DFT results

Compound & Symmetry & Theory & Remark & Heat of formation [eV/atom] & expt. \\
\hline
tin oxide SnO & Cmc2$_1$ & DFT (LDA) & doubtful: it relaxed to a cell whose proportions differ from the given one's by over 8% & -1.40 & SnO (tetragonal, P4/nmm): formation enthalpy -280.71 kJ/mol (298 K) \\
chromium ruthenium aluminum boride Cr$_2$Ru$_2$Al$_3$B$_2$ & P4/mmm & DFT-PBE & - & -0.39 & - \\
copper bromide Cu$_2$Br$_3$ & R$\bar{3}$c & DFT-PBEsol & - & -0.37 & - \\
PdPtSeTe & Pmm2 & SevenNet-0 (machine-learned potential) & - & -0.31 & - \\
ordered Si$_{1.5}$Ge$_{0.5}$Ta & F222 & PET-OMat-S (machine-learned potential) & - & 0.22 & - \\
ordered Sc$_{0.5}$In$_{0.5}$N & P3m1 & DFT (LDA) & - & -1.06 & - \\
Nb$_3$Bi intermetallic & Pm$\bar{3}$n & PET-OMAD-S (machine-learned potential) & - & -0.03 & - \\
La$_3$AgGeS$_7$ & P6$_3$ & MACE-MPA-0 (machine-learned potential) & - & -1.53 & - \\